DFT results

* ZnFeGe<sub>2</sub>O<sub>6</sub> (C2/c): r2SCAN+U bulk modulus 112 GPa
* NdVO<sub>3</sub> (P2<sub>1</sub>/m): r2SCAN+U bulk modulus 186 GPa